Ti7HfC2N2 (Pmm2) / optB88-vdW / density of states within about 0.4 eV of the Fermi level: 0.610 states/eV per atom
CuAl2-type Cr2B / HSE06 hybrid DFT / density of states within about 0.4 eV of the Fermi level: 0.426 states/eV per atom
In4Cu15FeMg4 (R3m) / HSE12s / density of states within about 0.4 eV of the Fermi level: 0.342 states/eV per atom / spin polarisation near the Fermi level: -2.72 % / largest spin moment on one atom: 3.126 μB
Co4FeCuSe8 (I-4m2) / EV93 (remark: not the ground state) / density of states within about 0.4 eV of the Fermi level: 0.497 states/eV per atom / spin polarisation near the Fermi level: -14.67 % / largest spin moment on one atom: 2.884 μB
InIr2U2 (P4/mbm), Sn substituting for In (Sn(In)), 1 out of 6 / PBEsol+SOC / density of states within about 0.4 eV of the Fermi level: 1.892 states/eV per atom / net spin moment of the cell: 5.445 μB / largest spin moment on one atom: 0.482 μB / largest orbital moment on one atom, in size: 0.827 μB
CuPt3Ca2 (R-3m) / r2SCAN+SOC / density of states within about 0.4 eV of the Fermi level: 0.486 states/eV per atom
MnHgSe2 (P63/mmc), neutral Se vacancy, 32-atom cell / r2SCAN meta-GGA / density of states within about 0.4 eV of the Fermi level: 0.231 states/eV per atom / spin polarisation near the Fermi level: 59.79 % / net spin moment of the cell: 26.03 μB / largest spin moment on one atom: 3.793 μB
Pt5Pd3 (R-3m), neutral Pd vacancy, 32-atom cell / vdW-DF3-opt1 / density of states within about 0.4 eV of the Fermi level: 1.563 states/eV per atom